Computed values

Within TASK on r2SCAN geometries, cubic SrTiO3 (Pm-3m) with Hf on 12.5% of the Ti sites (2.1×10²¹ cm⁻³) (periodic array of neutral dopants, at the undoped r2SCAN lattice, no spin-orbit coupling) (remark: not checked against measurements; forms that distort the whole host were lower) is found to have a number of free carriers per dopant in the host's bands of 0.00.
Si-doped InAlP2 (P4̅m2), 1.56% Si_P, 3.4×10²⁰ cm⁻³ (ordered-alloy model without spin-orbit coupling, periodic arrangement of neutral dopant atoms, undoped bulk r2SCAN cell dimensions) was studied in TASK on r2SCAN geometries (remark: not checked against measurements; one dopant per cell can't show mixed charge states), where its number of free carriers per dopant in the host's bands equals 0.00.
Within HSE06 on r2SCAN geometries, rutile GeO2 (P42/mnm) doped with W on 4.17% of the Ge sites (1.5×10²¹ cm⁻³) (q = 0 dopants in a periodic supercell, undoped-host r2SCAN lattice parameters, site symmetry D2h, scalar-relativistic) (remark: not checked against measurements; another form is close in energy, and other methods may prefer it; one dopant per cell can't show mixed charge states) is found to have a number of free carriers per dopant in the host's bands of 0.00.
the F-43m phase of AlAs with O-for-As substitution at 6.25% of the As positions (doping level 1.4×10²¹ cm⁻³) (without spin-orbit coupling, r2SCAN cell size and shape kept as before doping, periodically spaced neutral dopants, local point group 3m) was studied in TASK on r2SCAN geometries (remark: not checked against measurements; one dopant per cell can't show mixed charge states), where its number of free carriers per dopant in the host's bands equals 0.00.
Within TASK on r2SCAN geometries, InAlP2 (P-4m2) with C on 3.12% of the In sites (3.4×10²⁰ cm⁻³) (ordered alloy, periodic array of neutral dopants, at the undoped r2SCAN lattice, site symmetry m, no spin-orbit coupling) (remark: not checked against measurements; another form is close in energy, and other methods may prefer it; one dopant per cell can't show mixed charge states) is found to have a number of free carriers per dopant in the host's bands of 0.00.
Within r²SCAN, 4H-SiC:Se (P63mc, [Se] = 1.3×10²¹ cm⁻³, 2.78% of C sites) (neutral dopants in a periodic supercell, hexagonal site with 4 Si neighbours, lattice fixed at the undoped host's r2SCAN values, site symmetry m, without spin-orbit coupling) (remark: not checked against measurements; another form is close in energy, and other methods may prefer it; one dopant per cell can't show mixed charge states) is found to have a number of free carriers per dopant in the host's bands of 0.00.
Within HSE06 on r2SCAN geometries, 4H-SiC (P63mc) with Cd on 2.78% of the C sites (1.3×10²¹ cm⁻³) (periodic array of neutral dopants, site beside 4 Si (hexagonal), at the undoped r2SCAN lattice, site symmetry 3m, no spin-orbit coupling) (remark: not checked against measurements; another form is close in energy, and other methods may prefer it; one dopant per cell can't show mixed charge states) is found to have a number of free carriers per dopant in the host's bands of 0.00.
Within r²SCAN, heavily doped InSb (F-43m) with 3.12% substitution of In by Tl ([Tl] = 4.5×10²⁰ cm⁻³) (non-SOC calculation, ordered array of charge-neutral dopants, undoped r2SCAN+rVV10 cell parameters) (remark: not checked against measurements) is found to have a number of free carriers per dopant in the host's bands of 0.00.
heavily Sn-doped diamond (Fd-3m, doping concentration 1.4 × 10²¹ cm⁻³, 0.781% of C lattice sites) (without spin-orbit coupling, periodic arrangement of neutral dopant atoms, undoped bulk r2SCAN cell dimensions) was studied in r²SCAN (remark: not checked against measurements), where its number of free carriers per dopant in the host's bands equals 0.00.
Within LAK on r2SCAN geometries, 4H-SiC (P63mc) with S on 1.56% of the Si sites (7.6×10²⁰ cm⁻³) (periodic array of neutral dopants, site beside 4 C (hexagonal), at the undoped r2SCAN lattice, site symmetry m, no spin-orbit coupling) (remark: not checked against measurements; another form is close in energy, and other methods may prefer it; one dopant per cell can't show mixed charge states) is found to have a number of free carriers per dopant in the host's bands of 0.00.
Within TASK on r2SCAN geometries, In2O3:S (Ia-3, [S] = 9.5×10²⁰ cm⁻³, 2.08% of O sites) (without spin-orbit coupling, periodic arrangement of neutral dopant atoms, undoped bulk r2SCAN cell dimensions) (remark: not checked against measurements) is found to have a number of free carriers per dopant in the host's bands of 0.00.
Within LAK on r2SCAN geometries, In2O3:Bi (Ia-3, [Bi] = 4.8×10²⁰ cm⁻³, 1.56% of In sites) (periodically repeated neutral dopants, site with 6 O neighbors and point symmetry -3, r2SCAN lattice constants of the pristine host, no SOC) (remark: not checked against measurements; another form is close in energy, and other methods may prefer it; one dopant per cell can't show mixed charge states) is found to have a number of free carriers per dopant in the host's bands of 0.00.
zinc-blende SiC (3C, F-43m) with 6.25% O substitution on the Si sublattice (3.0×10²¹ dopants/cm³) (periodic doping, neutral dopants in a C2v configuration, cell held at the pristine r2SCAN size and shape, no spin-orbit interaction) was studied in r²SCAN (remark: not checked against measurements; one dopant per cell can't show mixed charge states), where its number of free carriers per dopant in the host's bands equals 0.00.
rutile GeO2 (P42/mnm) with a 2.08% Sn fraction on the Ge sublattice (7.5×10²⁰ cm⁻³) (without spin-orbit coupling, periodic arrangement of neutral dopant atoms, undoped bulk r2SCAN cell dimensions) was studied in TASK on r2SCAN geometries (remark: not checked against measurements), where its number of free carriers per dopant in the host's bands equals 0.00.
MgZnO2 in space group Pmc2₁ doped to 1.3×10²¹ cm⁻³ with Hf on the Zn sublattice (6.25% of sites) (ordered-alloy model without spin-orbit coupling, periodic arrangement of neutral dopant atoms, undoped bulk r2SCAN cell dimensions) was studied in HSE06 on r2SCAN geometries (remark: not checked against measurements; one dopant per cell can't show mixed charge states), where its number of free carriers per dopant in the host's bands equals 0.00.
Within TASK on r2SCAN geometries, AlP (F-43m) with C on 6.25% of the Al sites (1.5×10²¹ cm⁻³) (periodic array of neutral dopants, at the undoped r2SCAN lattice, no spin-orbit coupling) (remark: not checked against measurements; one dopant per cell can't show mixed charge states) is found to have a number of free carriers per dopant in the host's bands of 0.00.